Calculated properties

| Compound | Case | Functional | Remark | Result |
|---|---|---|---|---|
| hydroxylated anatase TiO₂(001) slab with 4.7 terminally bound OH per nm² of surface | N atom (bonded to 3 C; one of 2 alike) of intact adsorbed 1,3-dimethylimidazol-2-ylidene, adsorbed at an areal density of 0.78/nm² | PBEsol ΔSCF on r2SCAN+rVV10 geometries | not checked against measurements; the real surface's full reconstruction is left out; at best metastable, as a reacted form is lower | core-level N 1s binding-energy shift relative to N bonded to 3 C in gaseous IMe 0.50 eV |
| bare Ni(111) substrate | ordered monolayer of the carboxylic acid C12H25NO2 (R-COOH → RCOO* + ½ H2, R = 11-aminoundecyl), packing density 5.5 molecules/nm², 2 per supercell | rev-vdW-DF2 | this kind of calculation missed its lab check; such changes were mostly too negative | work function shift ΔΦ on coating -2.31 eV |
| zinc blende BeO with Zn on 33.3% of the cation sites | stress-free, one quasi-random Be32Zn16O48 cell | r2SCAN | not checked against measurements | lattice parameter a 4.049 Å |
| non-crystalline Ru₄₅W₃₀N₂₅ | melt-quench model | PBEsol | a learned potential made the glass | electronic DOS N(εF) per atom 0.65 states/(eV atom) |
| unsupported (0001) film of hexagonal (P-3m1) La₂O₃, 4 cation layers thick | indexed with a = 3.9 Å, b = 3.9 Å, c = 6.1 Å, (2×2) slab, each surface with 1 adsorbed NH₃ per 53 Å² | r2SCAN+rVV10 | not checked against measurements | average bond length d_avg in cation layer 1 from the surface (mean of both sides of the slab) 2.452 Å; average bond length d_avg in cation layer 2 from the surface (mean of both sides of the slab) 2.450 Å |
| antipolar o-phase of HfO₂ with space group P 2_1/b 2_1/c 2_1/a (Pbca) | lattice-matched to the polar phase's (101) plane under +3% biaxial strain, in its own preferred orientation by energy | LDA | not checked against measurements | shortest edge length of the pseudo-cubic unit cell 5.043 Å; median of the three pseudocubic lattice parameters 5.087 Å; longest pseudocubic lattice parameter 5.127 Å |
| O-site F in amorphous In-Ga mixed oxide ([In]:[Ga] = 1:5) | O site originally coordinated by three Ga at 1.91, 2.06 and 2.07 Å and one In at 2.33 Å | DD-PBE0 | a learned potential made the glass; not checked against measurements; one site in one model | Fermi level, counted upwards from the conduction band minimum, at which the ion takes two electrons and parts into a neutral O vacancy and a distant ion (charge +1) 0.09 eV |
| Si-H bond cleavage in Si(SiH₃)₃-H (Si cluster model) by aqueous F⁻ | no extra explicit waters, [etchant] = 1 mol/L, by an associative mechanism | ωB97M-V/C-PCM//B3LYP-D4 | this method missed its lab check; the vibrations don't confirm a saddle; with so few waters the separated reactants lie too high, so the etchant seems too reactive | ΔG of TS1 for Si-F bond formation at 25 °C with respect to the separate reactants 6.3 kJ mol⁻¹ |
| O substituting for N at the Σ5 (310)[001] symmetric tilt grain boundary in rock-salt TiN | one solute atom per 0.57 nm² | RPBE | not checked against measurements | Rice-Wang change in work of separation per solute atom, solute at its most stable site on either fracture surface (negative if embrittling) -0.15 eV |
| β-Si3N4(0001) with 6.0 OH and 6.0 NH per nm² | ordered monolayer of the silanetriol C7H10O3Si (O-H* + R-Si(OH)3 → O-Si(OH)2R* + H2O, R = benzyl), 4 molecules per nm², 2 per cell | rev-vdW-DF2 | not checked against measurements; the silanes aren't cross-linked; the uncoated surface has a lower, rebuilt form | ΔE_rxn per molecule (vs uncoated surface + gas, negative if favourable) -0.81 eV; monolayer formation energy per unit area from the uncoated surface and the gas (negative if favourable) -3.2 eV/nm² |
| HCOOH(ads) on Rh(111) (1.9 CH3C5H4/nm² preadsorbed) | slab cell with a surface area of 1.57 nm² | rev-vdW-DF2 | this method missed its lab check on clean surfaces | adsorbate binding energy (negative = attractive) -0.63 eV |
| bare Ru(0001) | band of the skeletal bend at CH bonded to two C, Pt and Ru (the lower in wavenumber of 2 such; one mode per cell) at the reacting site after the step Pt(MeCp)Me3 → C9H15Pt* + H* (Pt(MeCp)Me3 dissociates at a C-H bond of the ring's methyl), 1.0 nm² cell | PBEsol | not checked against measurements; the product may have lower forms | IR intensity per cell with the field normal to the surface 0.0 km/mol |